Formula  Space group  Case  Method  Result
tetragonal Zr<sub>2</sub>SiAsPo<sub>2</sub>  P-4m2  -  rev-vdW-DF2  mass density 7.90 g cm⁻³; electronic density of states at the Fermi level N(E<sub>F</sub>) 0.26 per eV per atom
DyAgTl2  I4/mmm, #139  -  r²SCAN  mass density 11.79 g cm⁻³; signed distance to the hull of all other phases (positive above) 2 meV per atom; electronic density of states at the Fermi level N(E<sub>F</sub>) 0.38 per eV per atom
InVO4  Cmcm  -  r²SCAN  net spin moment 0.00 Bohr magnetons per atom
tetragonal AlFeCa<sub>2</sub>PO<sub>3</sub>  P4/nmm  -  r²SCAN  mass density 3.93 g cm⁻³; signed distance to the hull of all other phases (positive above) -17 meV per atom; atomization energy per atom 5.56 eV/atom; electronic density of states at the Fermi level N(E<sub>F</sub>) 0.01 per eV per atom
rhombohedral GaRh<sub>4</sub>Ge<sub>3</sub>  R3  -  r²SCAN  net spin moment 0.00 Bohr magnetons per atom
tetragonal FeLaSrO<sub>4</sub>  I4mm  -  HSE06  calculated bandgap 3.62 eV
hexagonal Rh<sub>6</sub>Sn<sub>3</sub>B<sub>2</sub>Bi<sub>2</sub>  P-62m  -  r²SCAN  mass density 10.70 g cm⁻³; signed distance to the hull of all other phases (positive above) 34 meV per atom; atomization energy per atom 4.92 eV/atom; electronic density of states at the Fermi level N(E<sub>F</sub>) 0.40 per eV per atom
triclinic W<sub>2</sub>CuLi<sub>2</sub>O<sub>8</sub>  P-1  -  r2SCAN+U  net spin moment 0.00 Bohr magnetons per atom
BaCdO2  Pnma  -  r2SCANh  optical permittivity ε<sub>opt</sub> 4.36; lowest zone-center optical phonon frequency 51 cm^-1; highest Γ-point phonon frequency including LO–TO splitting 497 cm^-1
Cu2CdGeTe2Se2  C2  -  HSE06  calculated bandgap 0.79 eV
Sc4TiNi5  P4/mmm  (105) surface, no spin  r²SCAN  surface energy γ 1.51 J/m2
cubic Tb<sub>3</sub>Sb<sub>5</sub>O<sub>12</sub>  I-43m  -  r²SCAN  bulk elastic modulus 72 GPa